DFT results

| Formula | System | Method | Remark | Result |
|---|---|---|---|---|
| bare Si(001)-2×1 | band of the twist of SiH2 bonded to two Ge (one mode per cell) at the reacting site after the step SiH2(g) → SiH2* (at neighbouring atoms of two dimers in one row (bare Ge and bare Ge)), computational cell 2.4 nm² in area | PBEsol | not checked against measurements; the product may have lower forms; rough, from few k-points | infrared intensity (per cell, summed over both in-plane directions) 5.7 km/mol |
| NH2-functionalized (101) face of α-cristobalite SiO2 (4.9 groups/nm²) | band of the Si-N stretch of NH bonded to Hf and Si (mixed with the motion of the slab's own bonds; bend of NH bonded to Hf and Si; one mode per cell) at the reacting site after the step N-H* + Hf(NEtMe)4 → N-Hf(NEtMe)3* + HNEtMe, computational cell 1.6 nm² in area | rev-vdW-DF2 | not checked against measurements; one of several forms of this termination; the product may have lower forms | infrared intensity (per cell, field normal to the surface) 160 km/mol |